Computed values

Nb10SnPb in #12 / DFT-r2SCAN / heat of formation -0.05 eV/atom
VZr2Se6 in #162 / HSE06+D3(BJ) / mean atomic volume 22.2 Å^3/atom